Calculated properties

compound & symmetry & case & theory & defect formation energy [eV] \\
\hline
Hf$_2$BTe & R$\bar{3}$m, No. 166 & neutral antisite Te on the B sublattice (Te$_{B}$), 28-atom cell, from the pure elements & r2SCAN & 1.07 \\
MgZn$_6$O$_7$ & R3m, No. 160 & neutral antisite Mg on the Zn sublattice (Mg$_{Zn}$) (site 5 of 6), 42-atom cell, from the pure elements & r2SCAN & -2.46 \\